Ga<sub>2</sub>ZnP<sub>3</sub>H<sub>3</sub>Se (#36) was studied in the Wannier-Mott model (on r2SCAN's masses and permittivity), where its Wannier-Mott exciton binding energy equals 0.053 eV and its Wannier-Mott exciton radius equals 21.4 Å.

barium platinum hydride (BaPtH4) (C2/c, monoclinic) was studied in the Wannier-Mott model (on r2SCAN's masses and permittivity), where its Wannier-Mott exciton binding energy equals 0.329 eV and its Wannier-Mott exciton radius equals 4.8 Å.

CdHTeF (#173) was studied in the Wannier-Mott model (on r2SCAN's masses and permittivity), where its Wannier-Mott exciton binding energy equals 0.068 eV and its Wannier-Mott exciton radius equals 20.7 Å.

Within the Wannier-Mott model (on r2SCAN's masses and permittivity), GaCuBr<sub>2</sub>Cl<sub>2</sub> (#5) is found to have a Wannier-Mott exciton binding energy of 0.452 eV and a Wannier-Mott exciton radius of 4.6 Å.